First-principles data

[DFT (r2SCAN)] an N vacancy near the interface of Si3N4 on the polar faces of GaN, 4.0 Å into the amorphous Si3N4 from interface 2, the N face, (000-1), of GaN against Si3N4, at a site bonded to 3 Si (remark: one site in one model; a metastable level in HSE06; the same calculation in HSE06 missed its lab check): +2/+1 CTL relative to the GaN VBM = 0.71 eV
[TASK] an N vacancy with added F near the interface of pseudomorphic Al0.25Ga0.75N on GaN(0001), 1.6 Å into the GaN from interface 1, the Ga face, (0001), of GaN against Al0.25Ga0.75N (remark: one site in one model; a metastable level in HSE06; the same calculation in HSE06 missed its lab check): +2/+1 CTL relative to the GaN VBM = 2.73 eV, +1/0 CTL relative to the GaN VBM = 2.14 eV
[DFT (r2SCAN)] Ga vacancy near the interface of Al2O3 on GaN(0001), 0.8 Å inside GaN from its Ga-polar (0001) interface with Al2O3 (interface 1), bonded to 3 N and 1 O (remark: one site in one model; includes a wider rearrangement of the stack; not converged with the cell's size; the same calculation in HSE06 missed its lab check): -2/-3 CTL relative to the GaN VBM = 1.67 eV
[HISS] H_i at the SiO2/GaN interface for both polarities of GaN, N-face (000-1) GaN against SiO2, interface 2, 2.2 Å into the GaN, neighbours 1 N (charge +1) or 3 Ga (charge -1) (remark: one site in one model; one charge is only metastable; the same calculation in HSE06 missed its lab check): +1/0 CTL relative to the GaN VBM = 4.92 eV